According to PBE+D3(BJ), As substituting for Se (site 2 of 2) in Ga2SeS in P3m1 (1 in 8) (remark: doubtful: the moment doesn't fit the electron count, so bands are partly filled on this k-mesh) has a net spin magnetisation per cell of 0.555 Bohr magnetons and a highest spin magnetic moment among all atomic sites of 0.045 Bohr magnetons.
According to GGA-PBEsol, neutral antisite Ta on the Zr sublattice (TaZr) in TaZrCu in I4mm (27-site supercell) has a density of states within about 0.4 eV of the Fermi energy of 0.892 states/eV per atom.
According to MACE-MPA-0 (machine-learned potential), CrFeSeTe in P3m1 (remark: without LO-TO splitting) has an ω$_{max}$(Γ) of 166 cm^-1.
At the GGA-PBE level, an ordered Cd$_{0.5}$Hg$_{0.5}$Te(11-20) slab in R3m (film 7.1 angstroms in thickness) shows an ionization potential (IP) of 5.12 eV.
At the GGA-PBEsol level, the (001) surface of LiScTe4 in P21/c (10.4 Å film) shows a CBM depth below vacuum of 4.47 eV.
At the HSE06@PBE level, TeO$_3$ in Pnma shows a calculated minimum direct band gap of 2.449 eV.
At the r2SCAN+rVV10 level, a neutral Th vacancy in ThSc3As4 in Pm-3m (32-atom cell) shows a density of states within about 0.4 eV of the Fermi energy of 0.198 states/eV per atom.
At the optB88-vdW level, B2 FeRh in Pm-3m shows a density of states within about 0.2 eV of the Fermi energy of 1.044 states/eV per atom, an average Fermi velocity of 2.931 10⁵ m/s, a spin polarisation in the vicinity of the Fermi level of -79.93 % and a highest spin magnetic moment among all atomic sites of 3.153 Bohr magnetons. In experiments on FeRh (Pm-3m), the ordered moment is 3.1 μB (ordered, for Fe, ferromagnetic phase, approximate).